DFT results

With rev-vdW-DF2//r2SCAN+rVV10, we obtain for the reaction 2 As (top layer) → As2(g) + a dimer vacancy (desorption of a group V dimer) at the two atoms of one dimer (bare As and bare As) on clean InAs(001)-c(4×4)β (the dimer is the middle one of its block, 1.48 nm² cell) (remark: not checked against measurements; for the first to leave a perfect terrace) a reaction energy to the separated products of 3.54 eV.
Calculations on C₂H₆(a) → 2 CH₃(a) over Rh(111) with r2SCAN+rVV10//rev-vdW-DF2 (remark: not checked against measurements; the slab's lower magnetic state isn't used) yield an energy of reaction with all species adsorbed separately of 0.02 eV.